Computed values

ωB97M-V//ωB97X-D3(BJ) run on the gas-phase dissociation Ru(CO)(PMe3)⁺ → Ru(PMe3) + CO⁺ (remark: not checked against measurements; far from the other functionals) finished: dissociation energy at 0 K = 10.38 eV
ωB97M-V//ωB97X-D3(BJ) run on the gas-phase dissociation SiHMe2Cl⁻ → SiMe2Cl + H⁻ (remark: not checked against measurements; the ion is at best metastable) finished: dissociation energy at 0 K = 2.46 eV
ωB97M-V//ωB97X-D3(BJ) run on the gas-phase dissociation Mg(OH)(OiPr)⁻ → Mg(OH)⁻ + OiPr (remark: not checked against measurements) finished: dissociation energy at 0 K = 3.20 eV
ωB97M-V//ωB97X-D3(BJ) run on gas-phase dissociation Ta(NtBu)(NEt2)2⁺ (rearranged) → Ta(NEt2)2⁺ (rearranged) + NtBu (remark: not checked against measurements; a ground state's spin is unsure; spin-contaminated) finished: dissociation energy at 0 K = 5.72 eV
ωB97M-V//ωB97X-D3(BJ) run on the gas-phase dissociation Fe(CO)3(SMe2)⁺ → Fe(CO)3⁺ + Me2S (remark: not checked against measurements; far from the other functionals; a ground state's spin is unsure) finished: dissociation energy at 0 K = 1.53 eV
ωB97M-V//ωB97X-D3(BJ) run on gas-phase dissociation CoCp(CO)(PH3)⁺ → Co(CO)(PH3) + Cp⁺ (remark: not checked against measurements; the double hybrid and the other functionals disagree) finished: dissociation energy at 0 K = 5.42 eV
ωB97M-V//ωB97X-D3(BJ) run on gas-phase dissociation SnCl2(NHMe2)⁻ → SnCl2⁻ + HNMe2 (remark: not checked against measurements) finished: dissociation energy at 0 K = 0.31 eV
ωB97M-V//ωB97X-D3(BJ) run on WO⁺ → O⁺ + W (gas phase) (remark: not checked against measurements; includes a large, rough spin-orbit shift; a ground state's spin is unsure) finished: dissociation energy at 0 K = 13.03 eV
ωB97M-V//ωB97X-D3(BJ) run on gas-phase reaction AlH₂(NH₂)⁻ → AlH(NH₂)⁻ + H (remark: not checked against measurements; the ion is at best metastable) finished: dissociation energy at 0 K = 2.42 eV
ωB97M-V//ωB97X-D3(BJ) run on reaction CHClBr₂⁺(g, rearranged) → CClBr₂(g) + H⁺(g) (remark: not checked against measurements) finished: dissociation energy at 0 K = 7.27 eV
ωB97M-V//ωB97X-D3(BJ) run on the gas-phase dissociation Ru(Me-amd)⁺ → Ru + Me-amd⁺ (rearranged), Me-amd: N,N'-dimethylacetamidinato (remark: not checked against measurements; an atom's spin-orbit lowering may be too small) finished: dissociation energy at 0 K = 5.40 eV
ωB97M-V//ωB97X-D3(BJ) run on the gas-phase dissociation YH2(OH)⁻ → YH(OH) + H⁻ (remark: not checked against measurements) finished: dissociation energy at 0 K = 2.86 eV
ωB97M-V//ωB97X-D3(BJ) run on gas-phase dissociation (CF3)2CHOH⁻ (rearranged) → CF3CH(O)CF3 + H⁻, parent molecule: hexafluoroisopropanol (remark: not checked against measurements) finished: dissociation energy at 0 K = 4.01 eV
ωB97M-V//ωB97X-D3(BJ) run on the gas-phase dissociation OsH⁺ → Os + H⁺ (remark: not checked against measurements) finished: dissociation energy at 0 K = 7.70 eV
ωB97M-V//ωB97X-D3(BJ) run on the gas-phase dissociation Mg(NMe2)(OH)⁺ → Mg(OH) + NMe2⁺ (remark: not checked against measurements; a structure keeps a stray imaginary mode; a ground state's spin is unsure; the ion is taken intact, though it has a lower isomer) finished: dissociation energy at 0 K = 4.38 eV
ωB97M-V//ωB97X-D3(BJ) run on gas-phase dissociation Rh(CO)(CNMe)⁺ → Rh(CNMe) + CO⁺, CNMe: methyl isocyanide (remark: not checked against measurements; a ground state's spin is unsure) finished: dissociation energy at 0 K = 9.06 eV
ωB97M-V//ωB97X-D3(BJ) run on RuHCl₂⁺ → Cl⁺ + RuHCl in the gas phase (remark: not checked against measurements; a ground state's spin is unsure) finished: dissociation energy at 0 K = 7.03 eV
ωB97M-V//ωB97X-D3(BJ) run on the gas-phase dissociation CH2FCHF2⁻ (in loosely held pieces) → CHF2CH2⁻ (as loosely held pieces) + F, parent molecule: 1,1,2-trifluoroethane (remark: not checked against measurements; the ion is at best metastable) finished: dissociation energy at 0 K = 2.40 eV
ωB97M-V//ωB97X-D3(BJ) run on the gas-phase dissociation GeCl3(NMe2)⁺ → GeCl2(NMe2) + Cl⁺ (remark: not checked against measurements) finished: dissociation energy at 0 K = 8.30 eV
ωB97M-V//ωB97X-D3(BJ) run on gas-phase reaction OsOF⁻ → OsF + O⁻ (remark: not checked against measurements; includes a large, rough spin-orbit shift) finished: dissociation energy at 0 K = 7.03 eV
ωB97M-V//ωB97X-D3(BJ) run on the gas-phase dissociation MoFCl3⁺ → MoFCl2 + Cl⁺ (remark: not checked against measurements) finished: dissociation energy at 0 K = 7.17 eV
ωB97M-V//ωB97X-D3(BJ) run on gas-phase dissociation GaH3(PMe3)⁺ (in loosely held pieces) → GaH3 + PMe3⁺ (remark: not checked against measurements) finished: dissociation energy at 0 K = 1.20 eV
ωB97M-V//ωB97X-D3(BJ) run on F loss from NbOF⁺ to give NbO⁺ in the gas phase (remark: not checked against measurements) finished: dissociation energy at 0 K = 4.91 eV
ωB97M-V//ωB97X-D3(BJ) run on gas-phase reaction WO₂(OH)⁻ → WO(OH)⁻ + O (remark: not checked against measurements; a ground state's spin is unsure) finished: dissociation energy at 0 K = 7.78 eV
ωB97M-V//ωB97X-D3(BJ) run on gas-phase reaction TaHCl₂⁻ → TaCl₂⁻ + H (remark: not checked against measurements; a ground state's spin is unsure) finished: dissociation energy at 0 K = 2.55 eV
ωB97M-V//ωB97X-D3(BJ) run on Mo(NH₂)⁺ formation via neutral loss of NH₂ from Mo(NH₂)₂⁺ in the gas phase (remark: not checked against measurements) finished: dissociation energy at 0 K = 3.51 eV
ωB97M-V//ωB97X-D3(BJ) run on gas-phase dissociation Zn(Me-amd)⁺ → Zn + Me-amd⁺ (rearranged), Me-amd: N,N'-dimethylacetamidinato (remark: not checked against measurements) finished: dissociation energy at 0 K = 2.77 eV
ωB97M-V//ωB97X-D3(BJ) run on gas-phase dissociation In(allyl)Me⁺ → In(allyl)⁺ + CH3 (remark: not checked against measurements) finished: dissociation energy at 0 K = 1.86 eV
ωB97M-V//ωB97X-D3(BJ) run on gas-phase reaction SiHFI⁻ → SiHF⁻ + I (remark: not checked against measurements) finished: dissociation energy at 0 K = 3.55 eV
ωB97M-V//ωB97X-D3(BJ) run on TeF₂⁺ → F⁺ + TeF in the gas phase (remark: not checked against measurements) finished: dissociation energy at 0 K = 11.80 eV
ωB97M-V//ωB97X-D3(BJ) run on gas-phase dissociation IrMe(CO)4⁻ → IrMe(CO)3⁻ + CO (remark: not checked against measurements) finished: dissociation energy at 0 K = 0.07 eV
ωB97M-V//ωB97X-D3(BJ) run on gas-phase dissociation MoCl5(SMe)⁺ (rearranged) → MoCl5 + SMe⁺ (remark: not checked against measurements) finished: dissociation energy at 0 K = 2.16 eV